Calculated properties

We ran r²SCAN+rVV10 on Ni(111) on TaN-ended TaN(10−11) (tungsten carbide structure) and found that its work of separation is 3.77 J/m², its work of adhesion (at most twice the metal's surface energy) is 3.77 J/m², its contact angle is 58 degrees and its spacing is 1.92 Å. When ZnS0.25Se0.4375Te0.3125/ZnS0.375Se0.3125Te0.3125 on GaAs(001) is calculated with HSE06 + spin-orbit coupling, the electron barrier from the first layer into the second is 0.037 eV, the hole barrier from the first layer into the second is 0.152 eV, the calculated first layer's gap is 1.873 eV and the calculated second layer's gap is 2.062 eV. We ran r2SCAN on an AuPb₃/3C-SiC(110) Schottky junction and found that its interface energy is 2.26 J/m². When a Mg₀.₈₇₅Cd₀.₁₂₅S/Hg₀.₁₂₅Cd₀.₆₈₇₅Mg₀.₁₈₇₅S heterostructure (substrate: InP(001)) is calculated with HSE06 + spin-orbit coupling, the electron barrier from the first layer into the second is -1.168 eV, the hole barrier from the first layer into the second is -0.520 eV, the calculated first layer's gap is 3.832 eV and the calculated second layer's gap is 2.145 eV. When the α-W(110)/Bi₂Sn₂O₇(110) interface is calculated with r²SCAN+rVV10 with HSE06 band edges (remark: this method failed a lab check: a barrier's change between two metals on one substrate), the hole barrier is 2.71 eV. When Cu₃Ge(001) covered by MnPt(110) is calculated with r²SCAN+rVV10, the work of separation is 2.85 J/m², the shortest distance across is 2.44 Å and the contact potential is -0.11 eV. We ran r²SCAN+rVV10 on hexagonal MoTe₂(0001) covered by Ti₃Al(101̄0) and found that its shortest distance across is 2.67 Å and its interface dipole is -0.79 eV. When crystalline Pd₃Zr on a HfSiO₄ substrate, with 4.5 O/nm² at the interface is calculated with r2SCAN (remark: a learned potential made the glass), the work function of the parted electrode is 4.827 eV and the unrelaxed work of separation is 2.547 J/m². When a β-In0.5Al0.5GaO3/β-Ga1.75Al0.25O3 heterostructure (substrate: β-Ga1.75Al0.25O3(001)) is calculated with a dielectric-dependent hybrid + spin-orbit coupling, the electron barrier from the first layer into the second is 0.269 eV, the calculated first layer's gap is 4.823 eV and the calculated second layer's gap is 5.297 eV. We ran r2SCAN on a RhGa/CdS(0001) Schottky junction and found that its interface energy is 0.88 J/m². As measured, the interface of GaN with HfO2 has a valence band offset of 0.5 eV (GaN's edge is the higher, ALD film, XPS) and a conduction band offset of 1.7 eV (HfO2's edge is the higher, ALD HfO2, XPS). We ran r²SCAN+rVV10 with HSE06 band edges on hexagonal GaN(112̄0) on top of ferroelectric orthorhombic HfO₂(210) and found that its valence offset (film less substrate) is 1.75 eV and its conduction offset (film less substrate) is -1.09 eV. We ran r²SCAN+rVV10 with HSE06 band edges on BaS₃(100) on top of AlNbO₄(001) and found that its valence offset (film less substrate) is 2.91 eV and its conduction offset (film less substrate) is 0.24 eV. We ran r²SCAN+rVV10 with HSE06 band edges on P212121 BaGeO3(001) on P42/mnm GeO2(100) and found that its valence offset (film less substrate) is -0.82 eV and its conduction offset (film less substrate) is 0.94 eV. We ran r²SCAN+rVV10 with HSE06 band edges on a vertical WS₂/SnSb₂Te₄ heterostructure of monolayers (remark: this method failed a lab check: barrier for holes) and found that its hole barrier from the lower sheet into the upper is 0.810 eV. We ran r²SCAN+rVV10 with HSE06 band edges on Fddd TiGe2(111) on C2/m As2Te3(001) (remark: this method failed a lab check: a barrier's change between two metals on one substrate) and found that its electron barrier is 0.23 eV and its hole barrier is 0.43 eV. When a Ga₀.₄₃₇₅In₀.₅₆₂₅As/Ga₀.₁₂₅In₀.₈₇₅As heterostructure (substrate: InP(001)) is calculated with HSE06 + spin-orbit coupling, the electron barrier from the first layer into the second is -0.135 eV, the hole barrier from the first layer into the second is -0.096 eV, the calculated first layer's gap is 0.601 eV and the calculated second layer's gap is 0.369 eV. When cubic GeTe(100) covered by NiSi₂(110) is calculated with r²SCAN+rVV10 (remark: this method failed a lab check: work of separation), the work of separation is 0.95 J/m². We ran r²SCAN+rVV10 on Pnma YCuS2(001) on R-3m Bi2Te3(0001) and found that its work of separation is 0.26 J/m², its shortest distance across is 2.66 Å and its interface dipole is 0.39 eV. When Bi₂Se₃(0001) covered by InSe(0001) (P6₃/mmc) is calculated with r²SCAN+rVV10, the work of separation is 0.28 J/m², the shortest distance across is 3.69 Å and the interface dipole is -0.02 eV. When Sc_Ni substitutional defect at the interface between NiSi₂(001) and Si(001) (1.69×10¹⁴ cm⁻²) is calculated with r2SCAN (remark: another sort of site lies lower; the Fermi level reaches a band edge; a lone dopant may differ; an idealized interface; this method failed its lab check), the electron barrier is 0.00 eV and the hole barrier is 0.78 eV. When a film of Tm₀.₉Ba₀.₁O₁.₄₅ on 4H-SiC is calculated with r2SCAN (remark: a learned potential made the glass), the insulator density is 8.565 g/cm³ and the insulator's optical permittivity is 3.735. When InSb(110) on top of Cu₂SnS₃(010) is calculated with r²SCAN+rVV10 with HSE06 band edges, the valence offset (film less substrate) is 0.25 eV and the conduction offset (film less substrate) is -0.27 eV. When TiSi₂(111) (Fddd) covered by Co₂B(101) is calculated with r²SCAN+rVV10, the work of separation is 4.33 J/m², the shortest distance across is 2.07 Å and the contact potential is 0.09 eV. When F-43m BeTe(110) on P4/nmm LaOF(100) is calculated with r²SCAN+rVV10, the work of separation is 1.69 J/m², the shortest distance across is 1.53 Å and the interface dipole is 2.86 eV.